* KCdUTe<sub>3</sub> in P2<sub>1</sub>/m: r2SCAN+rVV10 centre of gravity of the occupied U 5f states with respect to the top of the valence band -0.30 eV, 5s-projected electron count per Te site in the occupied bands 1.8, centre of gravity of the occupied Te 5s states with respect to the top of the valence band -11.56 eV, 5p-projected electron count per Te site in the occupied bands 4.7, centre of gravity of the occupied Te 5p states with respect to the top of the valence band -2.96 eV
* SrLaCuOsO<sub>6</sub> in P1: r²SCAN m<sub>h</sub>* (12° from b) 1.8 m_e, effective mass of holes at 15° to the a-axis 3.3 m_e, effective hole mass along a direction tilted 10° from the normal to the a–b plane 9.5 m_e
* K3 S8 Sc3 U1 in No. 166: r2SCAN+rVV10 m<sub>e</sub>* in the ab plane 5.8 m_e
* Y5Ag4Al in P4/mmm: r²SCAN mean Bader effective charge Q<sub>B</sub> of Y 1.55 e, mean Bader effective charge Q<sub>B</sub> of Ag -1.57 e, mean Bader effective charge Q<sub>B</sub> of Al -1.46 e
* NiPd<sub>3</sub>Sb<sub>8</sub> in R-3: r²SCAN principal component of the electric field gradient at the nickel site -2.22 ×10²¹ V/m², EFG asymmetry parameter η at the Ni site 0.00, modulus of the nickel nuclear quadrupole coupling e²Qq/h 8.69 MHz, highest Ni NQR frequency 4.34 MHz, principal component of the electric field gradient at the palladium site -2.44 ×10²¹ V/m², EFG asymmetry parameter η at the Pd site 0.34
* LiCoAs in P4/nmm: r²SCAN unscreened intraband plasma energy 3.19 eV, percentage of solar radiation absorbed by an opaque slab 53 %, luminous transmittance of a 10 nm thick film 35 %, average imaginary part of the interband relative permittivity (800–2500 nm) 18
* Sr2CrCl6 in P21/c: r2SCAN+U+rVV10 hole eff. mass (b direction) 14 m_e, hole effective mass along a direction 10° from [10−1] 30 m_e
* CoRu<sub>2</sub>O<sub>6</sub> in Cmmm: HSE06 computed smallest valence-to-conduction band separation at the same k-point 0.94 eV
* Ba3Pt8Au in R3m: r²SCAN ΔE<sub>f</sub> -0.65 eV per atom
* ZrFeGa5 in P4/mmm: r²SCAN volume 16.1 Å³ per atom
* zinc-blende silver monoiodide: r2SCAN + SOC Δ<sub>SO</sub> 0.62 eV, valence-band spin splitting 9 meV, spin-orbit-induced spin splitting in the conduction band 0.00 meV
* Sr<sub>2</sub>LaZn<sub>3</sub> in Cmmm: r²SCAN partial DOS of Sr 4d states at E<sub>F</sub> per eV and Sr atom 0.62, partial DOS of La 5d states at E<sub>F</sub> per eV and La atom 1.20, partial DOS of La 4f states at E<sub>F</sub> per eV and La atom 0.16, partial DOS of Zn 3d states at E<sub>F</sub> per eV and Zn atom 0.007
* Na4Ag2SbP in Amm2: r²SCAN 3p-projected electron count per P site in the occupied bands 4.5, centre of gravity of the occupied P 3p states with respect to the top of the valence band -1.51 eV
* K<sub>2</sub>Zr<sub>3</sub>OF<sub>12</sub> in R-3m: r²SCAN modulus of the oxygen nuclear quadrupole coupling e²Qq/h 0.060 MHz, highest O NQR frequency 0.018 MHz
* CoCl<sub>2</sub>·4H<sub>2</sub>O in P2<sub>1</sub>/c: r2SCAN+U+rVV10 hole effective mass along the a axis 9.0 m_e, hole eff. mass (b direction) 33 m_e
* Na<sub>2</sub>NiCoF<sub>8</sub> in Cmmm: r2SCAN+U magnetization M 0.00 μ_B/atom
* K<sub>3</sub>FeO<sub>4</sub> (potassium ferrate(V)) in Pnma: r2SCAN+U magnetisation μ<sub>0M</sub> 0.26 T
* NaAgCd2Cl6 in C2/c: r2SCAN+rVV10 principal component of the electric field gradient at the sodium site -0.23 ×10²¹ V/m², EFG asymmetry parameter η at the Na site 0.70, modulus of the sodium nuclear quadrupole coupling e²Qq/h 0.590 MHz, highest Na NQR frequency 0.318 MHz, principal component of the electric field gradient at the silver site 2.38 ×10²¹ V/m², EFG asymmetry parameter η at the Ag site 0.74
* Ge<sub>2</sub>SiAs<sub>3</sub> in C2/m: r2SCAN+rVV10 single-crystal elastic constant C11 39.8 GPa, single-crystal elastic constant C12 28.1 GPa, single-crystal elastic constant C13 17.7 GPa, single-crystal elastic constant C22 142 GPa, single-crystal elastic constant C23 12.6 GPa, single-crystal elastic constant C33 101 GPa
* Ba<sub>2</sub>PaScAs<sub>4</sub> in P2/m: r2SCAN+rVV10 mean Bader effective charge Q<sub>B</sub> of Ba 1.30 e, mean Bader effective charge Q<sub>B</sub> of Pa 1.91 e, mean Bader effective charge Q<sub>B</sub> of Sc 1.71 e, mean Bader effective charge Q<sub>B</sub> of As -1.55 e
* Rb2CoFeS4 in Fddd: r2SCAN+rVV10 distance between the nearest cobalt and sulfur atoms 2.20 angstrom, distance between the nearest iron and sulfur atoms 2.21 angstrom, distance between the nearest rubidium and sulfur atoms 3.40 angstrom
* ZnCoSnO4 in Imma: r2SCAN+U m*<sub>DOS</sub> (electrons) 0.27 m_e, CB effective density of states at room temperature 3.5e+18 cm^-3, energy separation to the next conduction band of the same spin 1.98 eV, hole mass 2.1 m_e, m<sub>h</sub>* (DOS) 4.0 m_e, effective density of states for holes at room temperature 2e+20 cm^-3
* Y<sub>3</sub>FeSe in P2<sub>1</sub>/m: r²SCAN relative change in magnetic moment per unit volumetric strain, (dM/M)/(dV/V) 1.21, B 51.8 GPa
* Al10 Fe2 U1 in No. 63: r²SCAN ΔE<sub>f</sub> -0.25 eV per atom
* Ca<sub>2</sub>MgSe<sub>3</sub> in Immm: r²SCAN bulk modulus K 55 GPa
* Sr<sub>2</sub>AlGeAs in P2<sub>1</sub>/m: r2SCAN+rVV10 single-crystal elastic constant C46 -1.7 GPa
* C<sub>12</sub>H<sub>11</sub>FeNO<sub>5</sub>S in P-1: r2SCAN+rVV10 electron effective mass 11.00 m_e
* HfRh<sub>4</sub>Al<sub>3</sub> in R-3m: r²SCAN C<sub>abs</sub>/V of a small sphere in water (400–700 nm) 15 μm²/μm³, C<sub>abs</sub>/V of a small sphere in water (700–1350 nm) 7.0 μm²/μm³
* ScZr3 in Pmm2: r²SCAN electronic DOS at the Fermi energy 0.71 per eV per atom
* Cu<sub>2</sub>GaAsSe<sub>4</sub> in I-42m: HSE06 computed bandgap 0.48 eV
* RbBiCl<sub>4</sub> in C2/c: r2SCAN+rVV10 formation energy relative to the convex hull 51 meV atom⁻¹, atomisation energy per atom 3.03 eV per atom, D<sub>calc</sub> 3.54 g/cm^3, ΔE<sub>f</sub> with SOC -1.521 eV per atom
* Al(SeO<sub>4</sub>)F in C2/c: r²SCAN 2p-projected electron count per F site in the occupied bands 5.7, centre of gravity of the occupied F 2p states with respect to the top of the valence band -3.76 eV